Formula & Symmetry & Case & Theory & Remark & Result \\
\hline
Mg$_3$BN$_3$ & No. 123 & - & DD-PBE0 & - & calculated maximum gap around the Fermi energy 1.711 eV; calculated gap between the highest occupied and lowest unoccupied levels 1.711 eV \\
Zr$_4$CN$_3$ & No. 123 & (110) facet, 11.5 Å slab & PBEsol & - & DOS within ~0.2 eV of E$_F$ 0.353 states/eV per atom \\
BaLaTe$_2$ & No. 166 & (11-20) facet, 11.6 Å slab & HSE06 & - & calculated band gap 0.00 eV \\
K$_2$CuNiF$_6$ & No. 139 & Pb atom occupying a Cu lattice site, 1 in every 4 substituted & optB88-vdW & doubtful: it includes the strain energy of another functional's geometry & substitutional energy -0.49 eV \\
Fe$_3$Al$_2$Si$_3$ & No. 2 & Hf atom occupying a Fe lattice site (12-fold site), 1 in every 12 substituted & r2SCAN+rVV10 & - & substitutional energy 3.45 eV \\
Ta$_2$Mo$_2$SSe$_7$ & No. 6 & I atom occupying a Se lattice site (site 4 of 7), 1 in every 14 substituted & optB88-vdW & - & DOS within ~0.4 eV of E$_F$ 0.451 states/eV per atom \\
Zr$_3$CoRuSn$_3$ & No. 190 & - & PET-OMat-S (machine-learned potential) & - & transverse wave speed c$_T$ in a polycrystalline solid 2.502 km s⁻¹; Θ$_D$ (elastic) 307.4 K \\
BaPtCu & No. 187 & Ga atom occupying a Pt lattice site, 1 in every 8 substituted & HSE06 & doubtful & substitutional energy 0.70 eV \\
RhPt3Zn4 & P4/mmm & - & SevenNet-0 (machine-learned potential) & - & elastic modulus C$_{44}$ 50.93 GPa; VRH Poisson's ratio 0.448 \\
Rh$_5$Ni & - & (110)-oriented film, around 8 Å thick, {100} surface in the parent cubic setting, substitutional Pd on the outermost Ni sites & HISS & - & work function 5.28 eV \\
Fr$_4$RbBr$_5$ & No. 71 & (001) facet, 12.8 Å slab & r²SCAN & - & conduction band minimum below the vacuum level 1.56 eV \\
ScCo$_6$Ge$_6$ & No. 191 & (10-11) facet, 3.8 Å slab & r2SCAN+rVV10 & - & DOS within ~0.2 eV of E$_F$ 0.699 states/eV per atom \\
CaBiO$_2$Cl & No. 11 & (010) facet, 4.1 Å slab & PBEsol & - & surface energy γ 0.50 J m-2 \\
NaTcCl6 & R-3m & - & r²SCAN & - & V/N 30.0 Å³ per atom \\
Ti$_3$Ni$_3$GeSi$_2$ & - & (10-10)-oriented film, ≈10-Å-thick layer with the outermost Si substituted by Sn, indices in the ordered crystal's lattice basis & HISS & - & calculated band gap 0.00 eV \\
Ga3AlN2As2 & Cm & (010) surface, 8.9 Å film & HISS+SOC & doubtful: this k-mesh is coarse for a metal & ionisation energy 5.18 eV \\
Sr$_2$In$_2$O$_5$ & - & (100)-oriented film, ≈14-Å-thick layer with the outermost Sr substituted by Ca, indices in the ordered crystal's lattice basis & r²SCAN & - & conduction band minimum below the vacuum level 2.84 eV \\
Zr$_3$InN$_2$ & No. 194 & neutral N vacancy, vs. pure elements, 36 atoms/cell & HSE06 & doubtful: it includes the strain energy of another functional's geometry & defect formation energy 3.52 eV \\
Zr3PdZn2 & P4/mmm & (101) surface, 12.5 Å film & HSE06 & - & work function 3.89 eV \\
MoO2 & - & (111) film, about 8 Å thick, with S for the outermost O & PBEsol+SOC & - & DOS within ~0.2 eV of E$_F$ 0.667 states/eV per atom; maximum local spin moment 1.591 μB; max. abs. orbital moment on a single atom 0.056 μB \\
BaAgF$_5$ & No. 2 & (100) facet, 8.3 Å slab & AM05 & - & conduction band minimum below the vacuum level 5.58 eV \\
CaAuAl2 & Cmcm & (001) surface, 14.0 Å film & HSE06 & doubtful: it includes the strain energy of another functional's geometry & surface energy γ 1.40 J m-2 \\
ordered Hf$_{0.2}$Ti$_{0.8}$C & No. 166 & neutral Ti vacancy (site 2 of 2), vs. pure elements, 40 atoms/cell & HSE06 & doubtful: it includes the strain energy of another functional's geometry & defect formation energy 10.63 eV \\
SnSiGe2 & Pmm2 & - & optPBE-vdW & doubtful: the k-points may have missed a band edge, or a crossing of bands & calculated gap between the highest occupied and lowest unoccupied levels 0.151 eV \\